2H-AlN, Li–Li defect pair (Li_Al–Li_Al), charge -1, spin 1/2, about C1 symmetry, nucleus: N with 1 N at 1.40 Å, 1 Li at 1.95 Å and 2 Al at 1.95 Å, with the most spin by HSE06 (remark: the ground state is unsure) => principal ¹⁴N hyperfine value (smallest in size) -3.54 MHz, principal ¹⁴N hyperfine value (middle in size) -4.37 MHz, principal ¹⁴N hyperfine value (largest in size) 66.6 MHz, core-polarization part of the isotropic ¹⁴N hyperfine coupling -23.0 MHz